Simulation summary

At the GGA-PBEsol level, the ScTaRu$_2$ (221) surface (space group Fm$\bar{3}$m, #225) shows a work function Φ of 3.9 eV.
At the r²SCAN level, the (100) surface of Sr3Ge2N2 (space group P21/m) shows a work function Φ of 3.0 eV.
According to r²SCAN, the Gd$_3$Ni$_6$Al$_2$ (111) surface (space group Im$\bar{3}$m, #229) has a work function Φ of 3.7 eV.
According to r²SCAN, the PrMgGa$_3$ (131) surface (space group Cmcm, #63) has a work function Φ of 3.9 eV.
At the r²SCAN level, the ω-RuCu$_2$Al$_7$ (211) surface shows a work function Φ of 4.2 eV.
At the r²SCAN level, the Sc$_2$OsIr (311) surface (space group Fm$\bar{3}$m, #225) shows a work function Φ of 3.5 eV.
According to r²SCAN, the Sc$_2$InS (10$\bar{1}$0) surface (space group P6$_3$/mmc, #194) has a work function Φ of 3.4 eV.
At the r²SCAN level, the Pt$_5$GaP (113) surface (space group P4/mmm, #123) shows a work function Φ of 5.4 eV.
According to r2SCAN+rVV10, the Fe$_5$B$_2$ (111) surface (space group Cmmm, #65) has a work function Φ of 5.0 eV.
At the r2SCAN+rVV10 level, the Pd$_3$Tl$_2$S$_2$ (0001) surface (space group R$\bar{3}$m, #166) shows a work function Φ of 4.6 eV.
According to r²SCAN, the (10-13) surface of Nd3N2 (space group P-3m1) has a work function Φ of 2.5 eV.
According to r2SCAN+D4, the PtTe (0001) surface (space group R$\bar{3}$m, #166) has a work function Φ of 4.7 eV.